Calculated properties

interstitial hydrogen in amorphous InGaZnO₄ quenched at 3 K/ps was studied in DD-PBE0 (remark: a learned potential made the glass; not checked against measurements; in r2SCAN it would probably ionise first at some sites), where its σ(Ea,min) over sites for a single metal-to-metal H hop, q = -1 equals 0.36 eV.

interstitial H in amorphous In-Ga-Zn oxide (In:Ga:Zn = 2:1:3) was studied in HISS (remark: a learned potential made the glass; not checked against measurements), where its std. dev. over sites of the lowest single-hop barrier for the proton to move to another O, charge +1 equals 0.25 eV.

Within DD-PBE0, amorphous indium gallium zinc oxide (In:Ga:Zn = 1:3:6 in atomic ratio) with interstitial hydrogen (remark: a learned potential made the glass; not checked against measurements) is found to have a std. dev. over sites of the lowest single-hop barrier for the proton to move to another O, charge +1 of 0.22 eV.

the V_O-2H complex in a-GaZnO with Ga:Zn = 1:2 was studied in HSE (remark: a learned potential made the glass; not checked against measurements), where its σ(Ea,min) over sites for a single metal-to-metal H hop, q = 0 equals 0.27 eV, its SD across sites of the lowest single-hop Ea (2 M–H → M–H + OH, charge state 0) equals 0.35 eV and its SD across sites of the minimum activation barrier for one-step recombination of two metal-bound H into H₂ (charge state 0) equals 0.42 eV.